DFT results

reaction CH3C(O)2CHC(O)O* + O* → CH3C(O)2CC(O)O* + OH* on the Rh(100) surface by harmonic transition-state theory on rev-vdW-DF2 (remark: this method missed its lab check on barriers) → log10 of the forward rate coefficient in s⁻¹ per surface site at 200 °C, for unit coverages of the reactants -3.7, log10 of the forward rate coefficient in s⁻¹ per surface site at 300 °C, for unit coverages of the reactants -0.8, log10 of the forward rate coefficient in s⁻¹ per surface site at 400 °C, for unit coverages of the reactants 1.2, log10 of the backward rate constant in site⁻¹ s⁻¹ at 300 °C and unit coverages -0.3
dissociation of adsorbed SiHOC(CH3)(CHC(CH3)(O)) into acac* and SiH* on Ir(100), acac: acetylacetonate by harmonic transition-state theory on rev-vdW-DF2 (remark: this method missed its lab check on barriers) → lg(k_fwd/s⁻¹) at 200 °C 9.8, lg(k_fwd/s⁻¹) at 300 °C 10.4, lg(k_fwd/s⁻¹) at 400 °C 10.7, log10 of the backward rate constant in site⁻¹ s⁻¹ at 300 °C and unit coverages 5.4
the reaction CH3OH* → CH3* + OH* on Ru(0001) precovered with 1.9 (MeCp) per nm², 1.59 nm² cell by harmonic transition-state theory on RPBE//rev-vdW-DF2 → lg(k_fwd/s⁻¹) at 200 °C -2.5, lg(k_fwd/s⁻¹) at 300 °C 0.3, lg(k_fwd/s⁻¹) at 400 °C 2.2, log10 of the backward rate constant in site⁻¹ s⁻¹ at 300 °C and unit coverages -5.0, decadic logarithm of the reactive sticking coefficient at 300 °C in the absence of blocking by the layer -16.8